First-principles data

| compound | space group | case | method | result | lab value |
|---|---|---|---|---|---|
| HfN on 2.6 nm HfO2 and 0.4 nm SiO2, oxygen plane with 2 N | - | - | PBEsol interface line-up with HSE06 oxide band edges | metal gate EWF 4.12 eV | - |
| B2 Nb3 | P4/mbm | (1 0 0) surface plane | GGA-PBE | WF 3.85 eV | B2 Nb3 (P4/mbm): work function 3.37 eV (298 K) |
| CoGa3 | Cmcm | - | r2SCAN meta-GGA | calculated band gap 0.00 eV | CoGa3 (tetragonal, P42/mnm): band gap 0 eV (a metal, no gap) |
| 1T-LiTiS2 | P-3m1 | (01-12) surface plane | GGA-PBE | surface energy per unit area 0.44 J/m2 | - |